First-principles data

BaRuPF in P4/nmm was studied in r²SCAN, where its cell length a equals 4.090 Å, its unit-cell parameter c equals 9.329 Å, its volumetric mass density equals 6.137 g/cc, its average nearest-neighbor distance ⟨dNN⟩ equals 2.471 Å and its average distance between P and its 4 nearest neighbours equals 2.333 Å.
Ta3Pt in Pm-3n was studied in r²SCAN, where its cell length a equals 5.169 Å, its volumetric mass density equals 17.74 g/cc, its average nearest-neighbor distance ⟨dNN⟩ equals 2.661 Å and its average distance between Pt and its 12 nearest neighbours equals 2.890 Å.
Within PBEsol, tetragonal MgTaRh2 in P4/mmm is found to have a cell length a of 3.018 Å, a unit-cell parameter c of 6.740 Å, a volumetric mass density of 11.12 g/cc, an average nearest-neighbor distance ⟨dNN⟩ of 2.701 Å and a min. internuclear distance of 2.683 Å.
Ir substituting for Pt (site 3 of 3) in Mn2Co3Pt4Ni3 in P2/m (1 in 16) was studied in PBEsol, where its cell length a equals 5.251 Å, its lattice parameter b equals 2.658 Å, its unit-cell parameter c equals 10.96 Å, its mean dopant-site bond length (CN = 12) equals 2.588 Å and its relative change in mean atomic volume equals -0.398 %.
O substituting for N (site 1 of 3) in BaHfWN4 in P21/m (1 in 16) was studied in r²SCAN, where its cell length a equals 5.764 Å, its lattice parameter b equals 5.876 Å, its unit-cell parameter c equals 7.358 Å, its average nearest-neighbor distance at the doped site equals 1.847 Å and its relative change in mean atomic volume equals 0.163 %.
Au incorporated on the Ni sublattice (Au_Ni) in γ′-Ni3Al (1 in every 24 substituted) was studied in r²SCAN, where its cell length a equals 3.551 Å, its mean dopant-site bond length (CN = 12) equals 2.581 Å and its relative change in mean atomic volume equals 2.141 %.
O incorporated on the N sublattice (O_N) (next to 3 Zr) in rhombohedral Zr3Si3N8 in R3 (1 in every 16 substituted) was studied in r²SCAN, where its cell length a equals 9.235 Å, its unit-cell parameter c equals 6.707 Å, its mean dopant-site bond length (CN = 3) equals 2.000 Å and its relative change in mean atomic volume equals -0.309 %.
Cd substituting for In (site 1 of 2) in Ag2In in P-62m (16.7% Cd) was studied in r²SCAN, where its cell length a equals 8.093 Å, its unit-cell parameter c equals 2.992 Å, its mean dopant-site bond length (CN = 11) equals 2.915 Å and its relative change in mean atomic volume equals -0.985 %.
O substituting for P (site 1 of 3) in In7N2P3As2 in P1 (1 in 6) was studied in r²SCAN, where its cell length a equals 4.000 Å, its lattice parameter b equals 6.879 Å, its unit-cell parameter c equals 11.94 Å, its mean dopant-site bond length (CN = 4) equals 2.261 Å and its relative change in mean atomic volume equals -2.702 %.
trigonal NbW3S3Se5 in P3m1 was studied in r2SCAN+D3(BJ), where its cell length a equals 3.290 Å and its unit-cell parameter c equals 25.41 Å.
Within PBEsol, Y2Fe3Si in P63/mmc is found to have a cell length a of 5.096 Å and a unit-cell parameter c of 8.146 Å.
Cl incorporated on the Se sublattice (Cl_Se) (3-fold site) in monoclinic Ga5P3Se3 in Pm (1 in every 9 substituted) was studied in r²SCAN, where its cell length a equals 3.892 Å, its lattice parameter b equals 11.61 Å, its unit-cell parameter c equals 5.514 Å, its mean dopant-site bond length (CN = 3) equals 2.545 Å and its relative change in mean atomic volume equals 1.185 %.